formula & symmetry & functional & result \\
\hline
Cu$_2$B$_2$SSe$_3$ & P1 & r²SCAN & volume 16 Å³/atom \\
beryllium copper indium telluride (Be$_2$CuInTe$_4$) & I-42m & HSE06 & computed smallest direct gap 2.142 eV; shear modulus (Hill average) 29.20 GPa; Young's modulus (Hill average) 74.42 GPa; elastic constant C11 78.73 GPa; elastic constant C12 38.90 GPa; elastic constant C13 42.98 GPa \\
In$_4$AlP$_3$Sb$_2$ & Imm2 & MS0 & hole mass (harmonic mean over directions) 0.100 m_e \\
barium copper manganese selenide (BaCuMnSe$_3$) & P2$_1$/m & PBEsol & density of states within about 0.4 eV of the Fermi level 0.396 states/eV per atom; spin polarisation near the Fermi level 77.08 %; largest spin moment on one atom 3.676 μB \\